First-principles data

With HSE06 ΔSCF on r2SCAN geometries, we obtain for an In atom (with a share of the trapped electrons; neighbours O at 2.14, 2.30 and 2.44 Å; nearest metal Zn at 3.24 Å; 3.88 Å from the defect) at interstitial H (charge -1; as a hydroxyl; nearest metals Ga at 2.3 Å, Zn at 2.5 Å, Ga at 2.7 Å, Ga at 2.8 Å and Zn at 3.0 Å) in amorphous InGaZnO$_4$ with a low mass density of 4.75 g cm⁻³ (remark: not checked against measurements; a learned potential made the glass; it may ionize in a larger cell; metals trap two of the electrons, and in HSE06 such forms are almost never as stable as charge +1; includes a lasting rearrangement of the glass; without the cell's charged background, about 0.2 eV higher per unit of positive charge) a core-level In 3d binding-energy shift (relative to its element's mean in the defect-free film) of -1.37 eV.